Simulation summary

clean (110)-oriented RuAl surface, Mo atom (bonded to 6 F, and to Ru of the surface) of intact adsorbed MoF6, surface coverage 1.00 nm⁻² by r²SCAN+rVV10 (remark: partly dissociated, with a bond stretched by over 18%; at best metastable, as a reacted form is lower) -> minimum bond distance r<sub>min</sub>(Mo–F) 1.88 Å, longest Mo–F bond length 2.26 Å, length of the Mo-Ru bond to the substrate 2.30 Å, height above the topmost non-hydrogen atom of the adsorbate-free surface 1.9 Å